Computed values

compound & space group & functional & result \\
\hline
BaHgP2O7 & P-1 & r2SCAN shifted to the HSE06 gap & refractive index at 589 nm for light polarized at 14° to b 1.75; refractive index (589 nm, 18° from c) 1.76; 589 nm refractive index along an indicatrix axis inclined at 25° to a 1.80 \\
CaLa2SnN & P4/mmm & r2SCAN+rVV10 & DOS at E_F 0.44 per eV per atom \\
Mn6NiRh & P4/mmm & r2SCAN meta-GGA & L* 82; redness (a*) -2; color parameter b* 4; C*_ab 5 \\
RbCeS2 & R-3m & r2SCAN+rVV10 & magnetic moment per atom 0.25 μB/atom \\
TiNbNi6 & P-6m2 & r2SCAN meta-GGA & DOS at E_F 0.52 per eV per atom \\
PdC6N2H18Cl2 & C2/m & r2SCAN+rVV10 & mean atoms-in-molecules (AIM) charge on N -1.06 e; mean atoms-in-molecules (AIM) charge on H 0.11 e; mean atoms-in-molecules (AIM) charge on Pd 0.71 e; mean atoms-in-molecules (AIM) charge on C 0.11 e; mean atoms-in-molecules (AIM) charge on Cl -0.59 e \\
Cs3ScS3 & C2/m & r2SCAN+rVV10 & n-type DOS effective mass 1.7 m_e; CB effective density of states at 300 K 5.5e+19 cm⁻³; energy difference between the first and second conduction bands 0.52 eV; effective mass (holes) 3.4 m_e; hole DOS effective mass 4.8 m_e; effective density of states for holes at T = 300 K 2.6e+20 cm⁻³ \\
Hf5NbMn6 & Immm & r2SCAN meta-GGA & enthalpy of formation -0.02 eV atom⁻¹ \\
K3Bi3NpSe8 & R-3m & r2SCAN+rVV10 & maximum local spin magnetic moment μ_spin within a sphere 3.07 Bohr magnetons \\
Mg2AgZn16 & R3m & r2SCAN meta-GGA & Drude plasma frequency 5.60 eV; root-mean-square Fermi velocity 8.29 ×10⁵ m/s; ρλ 14.0 ×10⁻¹⁶ Ω m²; ħω_p,min 5.41 eV; largest principal value of ω_p 5.70 eV; ρ × λ (best axis) 13.8 ×10⁻¹⁶ Ω m² \\
Sr5Zn6 & Cmmm & r2SCAN meta-GGA & bulk modulus K 28 GPa \\
Cs2KAcBr6 & P21/c & r2SCAN+rVV10 & Cs 5p PDOS per atom integrated over occupied states 6.0; occupied Cs 5p band centre relative to the VBM -6.15 eV; K 3p PDOS per atom integrated over occupied states 6.0; occupied K 3p band centre relative to the VBM -11.30 eV; Ac 6d PDOS per atom integrated over occupied states 1.7; Ac 5f PDOS per atom integrated over occupied states 0.4 \\
Na2In & C2221 & r2SCAN meta-GGA & Drude plasma frequency 0.78 eV; root-mean-square Fermi velocity 3.47 ×10⁵ m/s; ρλ 308 ×10⁻¹⁶ Ω m²; ħω_p,min 0.68 eV; largest principal value of ω_p 0.85 eV; ρ × λ (best axis) 268 ×10⁻¹⁶ Ω m² \\
Ag2HgGeSe3S & Cm & r2SCAN+rVV10 & minimum Ge–S interatomic distance 2.22 angstrom; minimum Ge–Se interatomic distance 2.38 angstrom; minimum Ag–S interatomic distance 2.47 angstrom; minimum Hg–Se interatomic distance 2.63 angstrom \\
Mn3Zn22 & C2/m & r2SCAN meta-GGA & ⟨V_Bader⟩(Mn) 12.4 Å³; ⟨V_Bader⟩(Zn) 14.7 Å³ \\
Mg4Pt3Au & P4/mmm & r2SCAN meta-GGA & ⟨V_Bader⟩(Mg) 5.2 Å³; ⟨V_Bader⟩(Pt) 26.5 Å³; ⟨V_Bader⟩(Au) 27.1 Å³ \\